Computed values

At the HISS level, a (0 0 1)-oriented monoclinic Ti₂TaNb₈ surface in #12 (12.3 Å film) (remark: doubtful: it includes the strain energy of another functional's geometry) shows a surface energy per unit area of 2.48 J/m2.
According to r2SCAN, Ga substituting for Zn in MgZnSn in Cmc21 (1 in 8) has a lattice parameter along the a axis of 4.497 angstrom, a lattice parameter b of 7.776 angstrom, a cell parameter along the c axis of 7.324 angstrom, an average distance from the impurity site to the 7 nearest atoms of 2.833 angstrom and a change in cell volume per atom of 1.023 %.
According to HSE06, substitutional silver on the copper site (AgCu) in orthorhombic K₂CuP in #63 (1 in 8) has a calculated widest gap in the density of states around EF of 1.875 eV and a calculated HOMO-LUMO gap of 1.875 eV.
According to PBEsol, substitutional manganese on the vanadium site (Mn_{V}) (site 1 of 3) in rhombohedral V₃Cr₄ in #160 (1 in 12) has an electronic density of states near the Fermi level (within about 0.4 eV) of 0.732 states/eV per atom.
According to HISS, trigonal TiSn₃SSe₇ in #156 has a calculated widest gap in the density of states around EF of 1.104 eV and a calculated HOMO-LUMO gap of 1.104 eV.
According to HSE06, a (1 1 0)-oriented monoclinic Sc₃Te₂Se₂ surface in #12 (3.7 Å film) (remark: doubtful: it includes the strain energy of another functional's geometry) has a surface energy per unit area of 0.60 J/m2.
According to LDA (VWN), a sheet of Zr4S7Se in Cm (3 layers) has a calculated minimum direct energy gap of 0.816 eV.
At the r2SCAN level, the (11-20) surface of BaSrPtSi in R3m (6.4 Å film) shows an electronic density of states near the Fermi level (within about 0.2 eV) of 0.920 states/eV per atom.
At the r²SCAN+SOC level, orthorhombic TiNbW₄N₆ in #25 shows an electronic density of states near the Fermi level (within about 0.4 eV) of 0.403 states/eV per atom.
According to HSE06, a neutral silver antisite on the magnesium site (AgMg) in tetragonal Ca₄MgAg₃ in #123 (32-atom cell, from the pure elements) (remark: doubtful: it includes the strain energy of another functional's geometry) has a defect formation enthalpy ΔHf of -0.72 eV.
At the LDA level, monoclinic Sc₂Ag₆As₄O₁₅N in #8 shows a calculated HOMO-LUMO gap of 0.000 eV.
At the r2SCAN level, a (0 1 0)-oriented monoclinic Pb₃Zn₂S₅ surface in #12 (8.2 Å film) shows an electron affinity χ of 3.38 eV.
According to TM, Li substituting for Mg in MgCuIn4 in I4/mcm (1 in 4) (remark: doubtful) has an electronic density of states near the Fermi level (within about 0.4 eV) of 0.322 states/eV per atom.
According to HSE06, a sheet of WSnS2Te2 in Cm (2 layers) has a calculated band gap of 0.00 eV.
According to vdW-DF2, hexagonal Zr₆CuGaGe in #174 has a calculated band gap of 0.00 eV.
According to PET-OMat-S (machine-learned potential), tetragonal WPd₁₂Sn₃ in #123 has a bulk modulus B of 156 GPa.